{"compound": "Co1 Fe3 Pt12", "space_group": "P4/mmm", "method": "DFT (r2SCAN)", "states at the Fermi level per eV per atom of its element (Fe 3d)": 0.37, "states at the Fermi level per eV per atom of its element (Co 3d)": 0.46, "states at the Fermi level per eV per atom of its element (Pt 5d)": 0.78}
{"compound": "Sc4Pd2ZnAl", "space_group": "R-3m", "method": "DFT (r2SCAN)", "states at the Fermi level per eV per atom of its element (Sc 3d)": 0.71, "states at the Fermi level per eV per atom of its element (Pd 4d)": 0.25, "states at the Fermi level per eV per atom of its element (Zn 3d)": 0.009, "states at the Fermi level per eV per atom of its element (Al 3p)": 0.41}
{"compound": "Ba3 Ga4 Ir4", "space_group": "I-43m", "method": "DFT (r2SCAN)", "states at the Fermi level per eV per atom of its element (Ba 5d)": 0.56, "states at the Fermi level per eV per atom of its element (Ir 5d)": 0.93, "states at the Fermi level per eV per atom of its element (Ga 4s)": 0.13, "states at the Fermi level per eV per atom of its element (Ga 4p)": 0.55}
{"compound": "Au1 La3 Si3", "space_group": "Imm2", "method": "DFT (r2SCAN)", "states at the Fermi level per eV per atom of its element (La 5d)": 0.69, "states at the Fermi level per eV per atom of its element (La 4f)": 0.066, "states at the Fermi level per eV per atom of its element (Au 5d)": 0.069, "states at the Fermi level per eV per atom of its element (Si 3p)": 0.19}
{"compound": "Y2PtCu3Ga4", "space_group": "P-4m2", "method": "DFT (r2SCAN)", "states at the Fermi level per eV per atom of its element (Y 4d)": 0.82, "states at the Fermi level per eV per atom of its element (Pt 5d)": 0.41, "states at the Fermi level per eV per atom of its element (Cu 3d)": 0.13, "states at the Fermi level per eV per atom of its element (Ga 4s)": 0.040, "states at the Fermi level per eV per atom of its element (Ga 4p)": 0.41}
{"compound": "Ca1 Ni2 P1 Si1", "space_group": "P4/nmm", "method": "DFT (r2SCAN)", "states at the Fermi level per eV per atom of its element (Ca 3d)": 0.31, "states at the Fermi level per eV per atom of its element (Ni 3d)": 0.65, "states at the Fermi level per eV per atom of its element (Si 3p)": 0.27, "states at the Fermi level per eV per atom of its element (P 3p)": 0.49}
{"compound": "Nb6MoRu", "space_group": "Pm-3", "method": "DFT (r2SCAN)", "states at the Fermi level per eV per atom of its element (Nb 4d)": 0.77, "states at the Fermi level per eV per atom of its element (Mo 4d)": 1.00, "states at the Fermi level per eV per atom of its element (Ru 4d)": 0.45}
{"compound": "Cu2 Ga1 La1 Si1", "space_group": "I4mm", "method": "DFT (r2SCAN)", "states at the Fermi level per eV per atom of its element (La 5d)": 0.63, "states at the Fermi level per eV per atom of its element (La 4f)": 0.075, "states at the Fermi level per eV per atom of its element (Cu 3d)": 0.11, "states at the Fermi level per eV per atom of its element (Ga 4s)": 0.040, "states at the Fermi level per eV per atom of its element (Ga 4p)": 0.48, "states at the Fermi level per eV per atom of its element (Si 3p)": 0.21}
{"compound": "B4 Cr1 Zr1", "space_group": "Cmmm", "method": "DFT (r2SCAN)", "states at the Fermi level per eV per atom of its element (Zr 4d)": 0.31, "states at the Fermi level per eV per atom of its element (Cr 3d)": 0.73, "states at the Fermi level per eV per atom of its element (B 2p)": 0.057}
{"compound": "Au12 La2 Si7", "space_group": "P-3", "method": "DFT (r2SCAN)", "states at the Fermi level per eV per atom of its element (La 5d)": 0.42, "states at the Fermi level per eV per atom of its element (La 4f)": 0.088, "states at the Fermi level per eV per atom of its element (Au 5d)": 0.083, "states at the Fermi level per eV per atom of its element (Si 3p)": 0.32}
{"compound": "Au2 Cs1 Hg2 Rb1", "space_group": "P-3m1", "method": "DFT (r2SCAN)", "states at the Fermi level per eV per atom of its element (Au 5d)": 0.023, "states at the Fermi level per eV per atom of its element (Hg 5d)": 0.005}
{"compound": "Cu3Si (tricopper silicide)", "space_group": "P6_3/mmc", "method": "DFT (r2SCAN)", "states at the Fermi level per eV per atom of its element (Cu 3d)": 0.11, "states at the Fermi level per eV per atom of its element (Si 3p)": 0.44}